Computed values

| Crystal | Space group | Case | Method | Remark | Result |
|---|---|---|---|---|---|
| Sr3PtO4 | I4/mmm | - | MACE-MPA-0 (machine-learned potential) | without LO-TO splitting | highest-frequency Γ mode without LO–TO splitting 583 cm⁻¹ |
| Mg2PbS3 | P-3m1 | - | r2SCAN meta-GGA | - | m_e* 0.42 m_0 |
| In2AlN3 | P-3m1 | +2.4% biaxial strain in the (0001) plane | DFT (PBEsol) | - | cell volume per atom 11.6 Å³ per atom |
| θ-manganese mononitride | - | -1.5% uniaxial strain along [110] | r2SCAN meta-GGA | - | net spin moment 0.00 μB per atom |